RhSi (rhodium silicide) (space group No. 62), antisite mixing between the sublattices, degree of long-range order η = 0.76, 1 for perfect order, 0 for a random alloy, no lattice vibrations, isotropic average by r2SCAN + Kubo-Greenwood on PBEsol geometries (remark: not checked against measurements; the host has few or slow carriers, so it may be off severalfold; the lattice partly rebuilt itself on relaxing; a cell changed shape, which a film might not allow) => residual resistivity 287 μΩ cm
O_i near the a-HfO<sub>2</sub>/a-InGaZn<sub>4</sub>O<sub>7</sub> interface, 3.1 Å into the amorphous InGaZn4O7 from interface 1, bonded to 1 Ga + 1 In + 2 Zn at charge 0, bonded to 1 Ga + 1 In + 2 Zn at charge -2 by HISS (remark: one site in one model; a metastable level in HSE06; includes a wider rearrangement of the stack; the same calculation in HSE06 missed its lab check) => transition level above valence band of amorphous InGaZn4O7 (-1/-2) 2.11 eV
electron-attachment-induced fragmentation of vapor-phase VO<sub>2</sub>F into VO<sub>2</sub>⁻ and neutral F by PBE0-D3(BJ)//ωB97X-D3(BJ) (remark: not checked against measurements) => thermochemical threshold energy at 0 K 3.50 eV
CF<sub>2</sub>/hydroxylated anatase TiO<sub>2</sub>(001), terminal OH density 4.7 nm⁻², 0.78 intact molecules per nm² by HSE06-D3//r2SCAN+rVV10 (remark: not checked against measurements; the program warned about an electronic state; the gap nearly closes, so it's sensitive to the cell and method; the real surface's reconstruction is left out; a bond of the surface opens) => adsorption energy (negative if bound) -0.98 eV
(010)-oriented YF<sub>3</sub> surface, reaction Y* + F* + Sn(acac)2(g) → Y(acac)* + SnF(acac)(g) at a top Y atom (originally bonded to 8 F), 1.66 nm² surface cell by r2SCAN+rVV10 (remark: not checked against measurements) => reaction energy of the ligand's uptake -0.31 eV
charge-compensated Sc-doped tetragonal ZrO<sub>2</sub> (P42/nmc) with Sc on 6.25% of cation sites and vacancies on 1.56% of O sites, polar-phase (111) in-plane lattice, ε<sub>∥</sub> = -3%, this phase in its lowest-energy epitaxial orientation, single quasirandom Zr<sub>30</sub>Sc<sub>2</sub>O<sub>63</sub> supercell by r2SCAN+rVV10 (remark: the tetragonal cell is distorted, and is tetragonal only on average) => volume per cation site 33.89 Å³, mean in-plane stress (positive if tensile) -0.9 GPa
amorphous hydrogenated silicon carbonitride (a-SiCN:H) containing 21 at.% hydrogen (Si<sub>46</sub>N<sub>32</sub>C<sub>26</sub>H<sub>28</sub> model), reaction Si-N + NH3 → Si-NH2 + H-N of one molecule with one Si-N bond, attack at Si bearing 2 N and 2 C, one 1.86 Å bond chosen as representative, leaving N attached to 3 Si with its other bonds 117° and 128° from it by rev-vdW-DF2 on r2SCAN+rVV10 geometries (remark: not checked against measurements; the glass is a bond-switching model; other bonds change too; this glass's gap and easiest reactions may be those of defects; counted from a lower form of the glass) => energy of the molecule beside the bond before it reacts (relative to the free gas and the empty glass) -0.46 eV
amorphous InGaZnO<sub>4</sub> with 6.9 OH/nm², tricarbonyl(trimethylenemethane)ruthenium adsorbed on a full inhibitor layer of butanethiol (bound by BuSH + OH* → C4H9S* + H2O; 5.2 per nm²), less one molecule per cell,, 1.16 nm² supercell by optB88-vdW//r2SCAN+rVV10 (remark: not checked against measurements; one patch of a glass that a learned potential made; the slab has a lower form) => molecular adsorption energy (negative if bound) -0.65 eV
gas-phase ion-pair formation e⁻ + tBu-dad → (CH3)3CNCHCNC(CH3)3⁺ + H⁻ + e⁻, parent molecule: 1,4-di-tert-butyl-1,4-diazabutadiene by r2SCAN-D4//ωB97X-D3(BJ) (remark: not checked against measurements) => thermochemical threshold energy at 0 K 8.85 eV
amorphous HfO<sub>2</sub> with 6.7 OH groups/nm², surface O atom (bonded to 2 Hf, and to B of the adsorbate; 1.8 Å below the adsorbate-free surface's top heavy atom) beside intact adsorbed BF3, adsorbate coverage of 0.84 per nm² by HSE06 ΔSCF on r2SCAN+rVV10 geometries (remark: its lab check passed, but had no case like this; one small patch, and a learned potential made the glass; a bond of the surface opens) => core-level O 1s binding energy (from the vacuum level of the adsorbate-free surface, calibrated to one measured line) 535.66 eV, core-level O 1s binding-energy shift (relative to the substrate's own line) 1.31 eV
amorphous In-Ga oxide (In:Ga = 3:1), In atom (bonded to 6 O at 2.12 to 2.23 Å), defect-free, quenched sample 1 by HSE06 on r2SCAN geometries (remark: such values missed their lab check, which had only other elements; a learned potential made the glass) => quadrupole coupling C_Q of ¹¹⁵In -32 MHz
RuO* → Ru* + O* on Ru(0001) by harmonic transition-state theory on r2SCAN+rVV10//rev-vdW-DF2 (remark: the same calculation in rev-vdW-DF2 missed its lab check on barriers) => log10 of the forward rate constant in s⁻¹ (200 °C) 9.4, log10 of the forward rate constant in s⁻¹ (300 °C) 9.8, log10 of the forward rate constant in s⁻¹ (400 °C) 10.2, log10 of the backward rate constant in s⁻¹ (300 °C, per site at unit coverages) 4.9